formula  symmetry  case  functional  remark  result
VN  P-6m2  Pd migration by the interstitial mechanism  DFT-r2SCAN  -  QTAIM charge of Pd in the ground-state configuration 0.17 e; local magnetic moment on Pd in the most stable configuration 0 μB; ΔV_rel (ground state) 23.1 Å3; minimum Pd-N distance in the ground state 1.96 Å; minimum Pd-V distance in the ground state 2.14 Å
Pd_i in amorphous Ru37Ta37N26  -  starting positions at the largest voids, after relaxation, mean over sites  DFT-r2SCAN  a learned potential made the glass  Q_B(Pd), relaxed site -0.70 e; volume enclosed by the zero-flux surfaces around Pd at its equilibrium site 17.5 Å3; μ(Pd) at the equilibrium site 0 μB; nearest-neighbour distance from Pd at its equilibrium position 2.40 Å